[r²SCAN+rVV10] bare W(110) surface, reaction Hf(NMe2)4 → C8H23HfN4* + H* (by C-H scission; Hf(NMe2)4 = tetrakis(dimethylamido)hafnium) at a full inhibitor layer of ethanol (bound by EtOH → C2H5O* + ½ H2; 6.7 per nm²), 1.48 nm² surface unit cell (remark: an unconfirmed saddle; the inhibitors move aside, over an unknown barrier): Bader charge of the reacting C atom at the transition state = 0.47 e, Bader charge of the reacting H atom at the transition state = -0.31 e
[r²SCAN+rVV10] α-cristobalite SiO2(101) with 4.9 single silanols per nm², reaction O-AlEt2* + NH2 → O-AlEt(CH2CH2)* + NH3 (hydrogen abstraction by a radical; following O-H* + AlEt3 → O-AlEt2* + C2H6; the grafted Al is bonded to one O and one OH of the surface), 1.63 nm² cell (remark: charges from the smooth valence density): Bader charge of the reacting C atom at the transition state = -0.01 e, Bader charge of the reacting H atom at the transition state = 0.16 e, Bader charge of the reacting N atom at the transition state = -1.02 e
[r²SCAN+rVV10] bare Mo(110) surface, reaction Ru(EtCp)2 → C14H17Ru* + H* (by C-H scission; Ru(EtCp)2 = bis(ethylcyclopentadienyl)ruthenium) at a full inhibitor layer of aniline (bound by aniline → C6H6N* + ½ H2; 2.6 per nm²), 1.54 nm² surface unit cell (remark: an unconfirmed saddle): Bader charge of the reacting C atom at the transition state = -0.08 e, Bader charge of the reacting H atom at the transition state = -0.27 e
[r²SCAN+rVV10] bare Ru(0001) surface, reaction Ru(C6H6)(chd) → C12H13Ru* + H* (by C-H scission; Ru(C6H6)(chd) = (benzene)(1,3-cyclohexadiene)ruthenium) at a full inhibitor layer of (dimethylamino)trimethylsilane (bound by SiMe3(NMe2) → SiC5H14N* + ½ H2; 1.9 per nm²), 1.57 nm² surface unit cell (remark: the inhibitors move aside, over an unknown barrier): Bader charge of the reacting C atom at the transition state = -0.20 e, Bader charge of the reacting H atom at the transition state = -0.01 e
[r²SCAN+rVV10] bare TiN(100) slab, reaction Mo(NMe2)4 → C8H23MoN4* + H* (by C-H scission, on the surface's metal atoms; Mo(NMe2)4 = tetrakis(dimethylamido)molybdenum), 1.16 nm² surface unit cell (remark: crowded by its periodic images): Bader charge of the reacting C atom at the transition state = 0.28 e, Bader charge of the reacting H atom at the transition state = -0.19 e
[r²SCAN+rVV10] bare Cu(111) surface, reaction Hf(NMe2)4 → C8H23HfN4* + H* (by C-H scission; Hf(NMe2)4 = tetrakis(dimethylamido)hafnium) at a full inhibitor layer of 1,3-dimethylimidazol-2-ylidene (bound by IMe → C5H7N2* + ½ H2; 3.4 per nm²), 1.48 nm² surface unit cell (remark: its electronic state is in doubt; the inhibitors move aside, over an unknown barrier): Bader charge of the reacting C atom at the transition state = 0.42 e, Bader charge of the reacting H atom at the transition state = -0.24 e
[r²SCAN+rVV10] amorphous Si3N4 with 4.3 NH2 and 4.3 NH per nm², reaction [C4H6O2]H* + RuO4 → [C4H6O2]ORuO2(OH)* at a full inhibitor layer of butanoic acid (bound by nPrCOOH + NH2* → C4H7O2* + NH3; 4.3 per nm²), less one molecule per cell,, 1.16 nm² cell (remark: one patch of a glass that a learned potential made; the slab has a lower form): Bader charge of the reacting C atom at the transition state = -0.07 e, Bader charge of the reacting H atom at the transition state = 0.41 e
[r²SCAN+rVV10] 4H-SiC (11-20) surface with the remaining sites H-covered, reaction NH2* → NH* + H* (decomposition of an adsorbed fragment; the group's H moves to a surface C atom that is bonded to its site) at two bonded surface atoms (Si-NH2 and bare C), surface cell area 1.07 nm²: Bader charge of the reacting C atom at the transition state = -2.31 e, Bader charge of the reacting N atom at the transition state = -1.32 e, Bader charge of the reacting H atom at the transition state = 0.26 e
[r²SCAN+rVV10] amorphous TiO₂ film surface with an areal OH density of 4.1/nm², reaction O-[C6H11]* + MoO2Cl2 → O-MoOCl2(O[C6H11])* at a full inhibitor layer of 3-hexyne (bound by hexyne + H* → C6H11*; 2.7 per nm²), less one molecule per cell,, 1.46 nm² surface unit cell (remark: one patch of a glass that a learned potential made): Bader charge of the reacting C atom at the transition state = 0.60 e, Bader charge of the reacting Mo atom at the transition state = 2.35 e